{"formula": "Au2SrSiSe4", "sg": "I222", "case": "(100) surface, film 16.4 angstroms in thickness", "xc": "r²SCAN", "specific surface energy [J m⁻²]": 0.43}
{"formula": "La2WN4", "sg": "Fddd", "case": "(010) surface, 10.6 Å film", "xc": "HSE", "calculated smallest direct gap [eV]": 2.206}
{"formula": "RuCo2Al intermetallic", "sg": "Fm-3m", "xc": "GGA-PBEsol", "electronic density of states near the Fermi level (within about 0.2 eV) [states/eV per atom]": 0.784, "mean carrier speed at the Fermi energy [10⁵ m/s]": 3.000, "spin polarisation in the vicinity of the Fermi level [%]": -24.01, "polycrystalline shear modulus in the Voigt-Reuss-Hill approximation [GPa]": 86.00, "VRH Young's modulus [GPa]": 227.9, "elastic stiffness c11 [GPa]": 270.5}
{"formula": "Hf3ZrO (hafnium zirconium oxide)", "sg": "Pm-3m", "xc": "HSE", "electronic density of states near the Fermi level (within about 0.4 eV) [states/eV per atom]": 0.533, "polycrystalline shear modulus in the Voigt-Reuss-Hill approximation [GPa]": 83.74, "VRH Young's modulus [GPa]": 208.9, "elastic stiffness c11 [GPa]": 214.1, "elastic stiffness c12 [GPa]": 99.52, "elastic stiffness c44 [GPa]": 108.0}